Computed values

- C₂TaV (space group P4/mmm): PBEsol mean density of states in a window of roughly ±0.2 eV centred on E_F 0.486 states/eV per atom, Fermi-surface average of v_F 5.334 10⁵ m/s
- Ru2CoNi (space group P3m1), on the lattice of Ru2IrNi: r²SCAN mean density of states in a window of roughly ±0.2 eV centred on E_F 1.045 states/eV per atom, spin polarisation in the vicinity of the Fermi level -22.38 %, largest local magnetic moment (spin contribution) 1.977 Bohr magnetons
- hcp Sm: PBEsol+SOC mean density of states in a window of roughly ±0.2 eV centred on E_F 7.820 states/eV per atom, Fermi-surface average of v_F 0.552 10⁵ m/s, largest local magnetic moment (spin contribution) 5.741 Bohr magnetons; vs observed: Sm (phase not stated): ordered moment = 0.15 μB (for Sm, cubic sites, total moment (4f plus conduction), form factor extrapolated to zero angle, neutron diffraction)
- Ge₂Si₂Ti₃Zr (space group Pm), -1.6% equibiaxial strain in (010): r²SCAN mean density of states in a window of roughly ±0.2 eV centred on E_F 0.393 states/eV per atom, E_strain 7.575 meV/atom, average in-plane stress (tensile positive) -4.687 GPa
- Sn5C4Ge (space group R3m): SCAN mean density of states in a window of roughly ±0.2 eV centred on E_F 0.296 states/eV per atom
- Al₄CoCu₂Ir (space group Cmm2), +2.25% [010] uniaxial strain, lateral dimensions fixed: r²SCAN mean density of states in a window of roughly ±0.2 eV centred on E_F 0.084 states/eV per atom
- Pt₃Ta (space group Pmmn), -3% equibiaxial strain in (001): r²SCAN mean density of states in a window of roughly ±0.2 eV centred on E_F 0.522 states/eV per atom, E_strain 44.34 meV/atom, average in-plane stress (tensile positive) -15.57 GPa
- AuCu₂ (space group I4/mmm): r²SCAN mean density of states in a window of roughly ±0.2 eV centred on E_F 0.284 states/eV per atom, Fermi-surface average of v_F 10.90 10⁵ m/s
- CHfNV (space group P4/mmm), lattice parameters set to TiHfCN values: PBE mean density of states in a window of roughly ±0.2 eV centred on E_F 0.707 states/eV per atom, Fermi-surface average of v_F 3.892 10⁵ m/s, spin polarisation in the vicinity of the Fermi level 19.13 %
- PdZnAl4 (space group I422), +1.2% biaxial strain in the (100) plane: LDA mean density of states in a window of roughly ±0.2 eV centred on E_F 0.369 states/eV per atom
- Fe₂Ni (space group I4/mmm): r²SCAN mean density of states in a window of roughly ±0.2 eV centred on E_F 0.690 states/eV per atom, Fermi-surface average of v_F 4.203 10⁵ m/s, spin polarisation in the vicinity of the Fermi level -58.59 %, largest local magnetic moment (spin contribution) 2.847 Bohr magnetons
- WC-type CV, -1% equibiaxial strain in (0001): LDA mean density of states in a window of roughly ±0.2 eV centred on E_F 1.081 states/eV per atom, Fermi-surface average of v_F 2.584 10⁵ m/s, largest local magnetic moment (spin contribution) 0.000 Bohr magnetons, E_strain 3.260 meV/atom, average in-plane stress (tensile positive) -6.100 GPa
- perovskite MoNaO₃: LDA (remark: doubtful) mean density of states in a window of roughly ±0.2 eV centred on E_F 0.203 states/eV per atom
- BiIn₂Ni₆Sb (space group Pmm2): WC mean density of states in a window of roughly ±0.2 eV centred on E_F 0.592 states/eV per atom
- Cd₃OSi (space group Pm-3m): r²SCAN (remark: doubtful) mean density of states in a window of roughly ±0.2 eV centred on E_F 0.329 states/eV per atom
- As₂Br₂TaV, atomically thin sheet: PBEsol mean density of states in a window of roughly ±0.2 eV centred on E_F 0.713 states/eV per atom, spin polarisation in the vicinity of the Fermi level -33.72 %, largest local magnetic moment (spin contribution) 0.725 Bohr magnetons
- FeNiO₂ (space group P4/mmm), under biaxial strain of -2.25% in the (001) plane, other dimensions fixed: PBEsol mean density of states in a window of roughly ±0.2 eV centred on E_F 1.024 states/eV per atom, Fermi-surface average of v_F 2.088 10⁵ m/s, spin polarisation in the vicinity of the Fermi level -47.66 %, largest local magnetic moment (spin contribution) 3.682 Bohr magnetons, E_strain 13.64 meV/atom, average in-plane stress (tensile positive) -10.57 GPa
- SrSbP (space group P4/nmm), +1.6% biaxial strain in the (001) plane: r²SCAN (remark: doubtful: the k-mesh, or the interpolation on it, may be too coarse) mean density of states in a window of roughly ±0.2 eV centred on E_F 0.099 states/eV per atom
- B₆Th (space group Pm-3m), -0.8% equibiaxial strain in (001): r²SCAN mean density of states in a window of roughly ±0.2 eV centred on E_F 0.212 states/eV per atom, E_strain 2.250 meV/atom, average in-plane stress (tensile positive) -4.676 GPa
- GaNbS4 (space group P-6m2): LDA mean density of states in a window of roughly ±0.2 eV centred on E_F 0.999 states/eV per atom
- Ag₂AuCu₃Sn₂ (space group Pm), +1% equibiaxial strain in (001): PBE mean density of states in a window of roughly ±0.2 eV centred on E_F 0.292 states/eV per atom, E_strain 1.596 meV/atom, average in-plane stress (tensile positive) 1.406 GPa
- N₂TaTi (space group P4/mmm), under biaxial strain of +2.4% in the (001) plane, other dimensions fixed: r²SCAN mean density of states in a window of roughly ±0.2 eV centred on E_F 0.452 states/eV per atom, Fermi-surface average of v_F 8.253 10⁵ m/s, E_strain 27.74 meV/atom, average in-plane stress (tensile positive) 17.23 GPa
- AlCoNi (space group I4mm): PBEsol mean density of states in a window of roughly ±0.2 eV centred on E_F 1.358 states/eV per atom, Fermi-surface average of v_F 1.893 10⁵ m/s, spin polarisation in the vicinity of the Fermi level -54.81 %, largest local magnetic moment (spin contribution) 0.613 Bohr magnetons
- CaPd₂ (space group Fd-3m), lattice parameters set to CaAl₂ values: PBE mean density of states in a window of roughly ±0.2 eV centred on E_F 0.600 states/eV per atom